{"compound": "LiLa2TaO6", "space_group": "#14", "method": "HSE", "volume per atom [A^3/atom]": 13}
{"compound": "KMnS2", "space_group": "#122", "system": "(1 1 0) face", "method": "r²SCAN", "IP [eV]": 4.5}
{"compound": "calcium telluride", "space_group": "#194", "system": "(11-24) face", "method": "r²SCAN", "IP [eV]": 4.7}
{"compound": "Co3Rh2Pd4", "space_group": "Cmcm", "method": "r²SCAN", "volume per atom [A^3/atom]": 14}
{"compound": "Cu2HgSnSe3S", "space_group": "#8", "method": "r²SCANh", "calculated bandgap energy [eV]": 0.3}
{"compound": "AgTeO3", "space_group": "#148", "method": "DD-RSH-CAM with spin-orbit coupling", "calculated Eg^dir − Eg (DD-RSH-CAM) [eV]": 0.89}
{"compound": "Li2V4O11", "space_group": "#12", "system": "(1 1 0) face", "method": "r²SCAN+U+rVV10", "surface formation energy [J m-2]": 0.3}
{"compound": "Co5NbTe4", "space_group": "Cm", "method": "r²SCAN", "E_f [eV atom⁻¹]": 0.0}